{"formula": "m-zirconium oxide", "case": "substitutional S impurity at the O site (SO), O site in a shell of 3 Zr, mean radius 2.09 Å, charge states 0 and -1 with net moments of 0 μB and 1 μB respectively", "xc": "HISS", "remark": "the host also self-traps holes; such values missed their lab check", "PL FWHM (0 K, hole capture, initial charge -1) [eV]": 0.54}
{"formula": "β-trisilicon tetranitride", "case": "substitutional Os impurity at the Si site (OsSi), total magnetic moment 1 μB for q = -5 and 0 μB for q = -6", "xc": "DD-r2SCAN", "remark": "an unsure charge correction; such values missed their lab check", "PL FWHM (0 K, hole capture, initial charge -6) [eV]": 0.53}
{"formula": "monoclinic HfO2", "sg": "P21/c", "case": "interstitial B, net spin 0 μB at charge +3 and 1 μB at charge +2, in a metastable form at charge +2", "xc": "HSE06", "remark": "one charge is never the lowest (negative U); the host also self-traps holes; such values missed their lab check", "PL FWHM (0 K, hole capture, initial charge +2) [eV]": 0.53}
{"formula": "zinc blende Si0.5Ge0.5", "sg": "F-43m", "case": "substitutional Pd impurity at the Si site (PdSi), alloy with ordered site occupancy, spin-only moment 1 μ_B at charge state -1, 0 μ_B at charge state -2", "xc": "DD-r2SCAN", "remark": "the spin is unsure; such values missed their lab check", "PL FWHM (0 K, hole capture, initial charge -2) [eV]": 0.10}
{"formula": "α-aluminium oxide", "case": "substitutional Sb impurity at the Al site (SbAl), total spin moment of 1 μB in the -3 charge state and 0 μB in the -4 charge state, with a metastable structure in the -4 charge state", "xc": "HSE06", "remark": "one charge is never the lowest (negative U); an unsure charge correction; such values missed their lab check", "PL FWHM (0 K, hole capture, initial charge -4) [eV]": 0.68}
{"formula": "4H-SiC", "sg": "P63mc", "case": "F on C's site next to a vacancy of Si, on the hexagonal site of Si and the quasi-cubic site of C, net spin 1 μB at charge +2 and 2 μB at charge +1", "xc": "HSE06", "remark": "may be a broken-symmetry spin state; such values missed their lab check", "PL FWHM (0 K, electron capture, initial charge +2) [eV]": 0.34, "PL FWHM (0 K, hole capture, initial charge +1) [eV]": 0.34}
{"formula": "elemental silicon", "case": "Sn–S complex (SnSi–SSi), total magnetic moment 1 μB for q = +1 and 0 μB for q = 0", "xc": "HSE06", "remark": "such values missed their lab check", "PL FWHM (0 K, electron capture, initial charge +1) [eV]": 0.05, "PL FWHM (0 K, hole capture, initial charge 0) [eV]": 0.06}
{"formula": "indium gallium zinc oxide", "sg": "P2/m", "case": "H–F complex (H_i–F_i), cation-ordered cell, M = 1 μB at charge +1, M = 0 μB at charge 0", "xc": "HISS", "remark": "the same atoms are lower as another defect; such values missed their lab check", "PL FWHM (0 K, electron capture, initial charge +1) [eV]": 0.57}
{"formula": "alpha-quartz silicon dioxide", "sg": "P3_221", "case": "substitutional Os impurity at the Si site (OsSi), total spin moment of 2 μB in the 0 charge state and 3 μB in the -1 charge state, with a metastable structure in the 0 charge state", "xc": "DD-r2SCAN", "remark": "a lower electronic state was found; such values missed their lab check", "PL FWHM (0 K, electron capture, initial charge 0) [eV]": 0.65, "PL FWHM (0 K, hole capture, initial charge -1) [eV]": 0.64}
{"formula": "wurtzite GaN", "sg": "P63mc", "case": "Si on N's site, net spin 0 μB at charge +3 and 1 μB at charge +2", "xc": "HSE06", "remark": "it has rearranged away from the named sites; one charge is never the lowest (negative U); the same atoms are lower as another defect; such values missed their lab check", "PL FWHM (0 K, electron capture, initial charge +3) [eV]": 0.37, "PL FWHM (0 K, hole capture, initial charge +2) [eV]": 0.36}
{"formula": "CuAu-I ordered In0.5Ga0.5As", "case": "In antisite on the As site (InAs), total magnetic moment 1 μB for q = +1 and 0 μB for q = 0", "xc": "DD-r2SCAN", "remark": "such values missed their lab check", "PL FWHM (0 K, electron capture, initial charge +1) [eV]": 0.12}
{"formula": "beta-gallia", "case": "substitutional Fe impurity at the Ga site (FeGa), Ga site in a shell of 6 O, mean radius 2.00 Å, charge states 0 and -1 with net moments of 5 μB and 4 μB respectively", "xc": "HSE06", "remark": "the host also self-traps holes; this level is far from its measurements; such values missed their lab check", "PL FWHM (0 K, hole capture, initial charge -1) [eV]": 0.57}
{"formula": "sinoite (disilicon dinitride oxide)", "case": "missing Si atom (VSi), total spin moment of 1 μB in the -1 charge state and 0 μB in the -2 charge state, with a metastable structure in the -1 charge state", "xc": "r2SCAN", "remark": "one charge is never the lowest (negative U); such values missed their lab check", "PL FWHM (0 K, electron capture, initial charge -1) [eV]": 0.69, "PL FWHM (0 K, hole capture, initial charge -2) [eV]": 0.45}